Within r2SCAN, MnNi (P4/mmm, No. 123) (uniaxial strain ε = +0.75% along [001]) is found to have a net spin moment of 0.0 μB/atom.
Within PBEsol, FeGa4MnO8 (F-43m, No. 216) (-3.6% [110] uniaxial strain, lateral dimensions fixed) (remark: not the ground state) is found to have a net spin moment of 0.6 μB/atom.
Within LDA (VWN), Co2GeSi (P4/mmm, No. 123) (at 8 GPa) is found to have a net spin moment of 0.2 μB/atom.
Within PBEsol, Cu3MgO4 (P3m1, No. 156) (remark: doubtful) is found to have a net spin moment of 0.0 μB/atom.
FeNbO6Pb2 (Pmm2, No. 25) (ferromagnetic (001) planes stacked antiferromagnetically) was studied in PBEsol+U, where its net spin moment equals 0.0 μB/atom.
Within r2SCAN, γ′-AlCo3 is found to have a net spin moment of 1.1 μB/atom.
Within PBE+U, La2NiVO6 (P21/c) is found to have a net spin moment of 0.3 μB/atom.
Within HSE06, H6LiPbTi (F-43m, No. 216) is found to have a net spin moment of 0.0 μB/atom.
Within r2SCAN, CaFeV3O10 (P-1) is found to have a net spin moment of 0.0 μB/atom.
Within PW91, Fe2Ni9Pt (P4/mmm, No. 123) is found to have a net spin moment of 0.9 μB/atom.
Within PBEsol, Y2MnTiO6 (P4/mmm) is found to have a net spin moment of 0.3 μB/atom.
BaCo3Pb6 (Cmcm, No. 63) was studied in PBE, where its net spin moment equals 0.0 μB/atom.